First-principles data

Within PBEsol, a free-standing 1.39 nm thick (0001) film of Co in P63/mmc (7 atomic layers) is found to have a highest atom-resolved magnetic moment of 1.69 μ_B, a lowest site magnetic moment (largest moment taken as positive) of 1.55 μ_B and a summed site magnetic moments Σm_i per 7-atom cell of 11.25 μ_B.
Within RPBE on rescaled PBEsol geometries, a freestanding NW (wire axis ∥ [110], D = 1.31 nm) of cobalt aluminide in Pm-3m, No. 221 (48 atoms per unit cell, composition Al24Co24) is found to have a highest atom-resolved magnetic moment of 1.38 μ_B, a lowest site magnetic moment (largest moment taken as positive) of -0.23 μ_B and a summed site magnetic moments Σm_i per 48-atom cell of 8.82 μ_B.
Within r2SCAN, decohesion at a (100) layer of arsenic atoms substituting for silicon in silicon in Fd-3m, No. 227 (As coverage 1.69 atoms nm⁻² or 1 per 4 primitive 1×1 cells, no net cell charge, cleavage through a 1.36 Å interlayer gap) is found to have a maximum atomic moment m_max at a rigid cleavage opening of 1.4 Å of 0.07 μ_B, a maximum atomic moment m_max at a rigid cleavage opening of 2.2 Å of 0.17 μ_B and a largest local moment μ_max in the unrelaxed, widely separated halves of 0.23 μ_B.
A free-standing 0.8 nm diameter [110] nanowire of RuAl in Pm-3m (16 atoms per repeat, as Al8Ru8) was studied in RPBE on rescaled r²SCAN geometries, where its highest atom-resolved magnetic moment equals 1.30 μ_B, its lowest site magnetic moment (largest moment taken as positive) equals -0.02 μ_B and its summed site magnetic moments Σm_i per 16-atom cell equals 6.32 μ_B.
An unsupported (100) film with a thickness of 0.88 nm, made of cobalt monosilicide in P213, No. 198 (16 atomic planes, top and bottom Co/Si-terminated and truncated 0.87 Å above the next Co/Si plane) was studied in PBEsol on rescaled r²SCAN geometries (remark: functionals differ widely on its moments), where its highest atom-resolved magnetic moment equals 0.00 μ_B.
Within RPBE on rescaled r²SCAN geometries, an unsupported (10-10) film with a thickness of 0.94 nm, made of ruthenium in P63/mmc, No. 194 (8 atomic layers, Ru termination top and bottom, bulk-truncated d12 = 0.78 Å) (remark: functionals differ widely on its moments) is found to have a highest atom-resolved magnetic moment of 0.10 μ_B, a lowest site magnetic moment (largest moment taken as positive) of -0.01 μ_B and a summed site magnetic moments Σm_i per 8-atom cell of 0.24 μ_B.
A freestanding NW (wire axis ∥ [110], D = 0.55 nm) of ruthenium monosilicide in Pm-3m, No. 221 (8 atoms per unit cell, composition Ru4Si4) was studied in r2SCAN (remark: magnetic here, unlike the bulk, perhaps spuriously), where its highest atom-resolved magnetic moment equals 0.70 μ_B, its lowest site magnetic moment (largest moment taken as positive) equals -0.02 μ_B and its summed site magnetic moments Σm_i per 8-atom cell equals 1.78 μ_B.
Within PBEsol on rescaled r²SCAN geometries, an unsupported (10-10) film with a thickness of 1.77 nm, made of tungsten carbide in P-6m2, No. 187 (14 atomic planes, top and bottom surfaces differ, upper one terminated by C) (remark: functionals differ widely on its moments) is found to have a highest atom-resolved magnetic moment of 0.00 μ_B.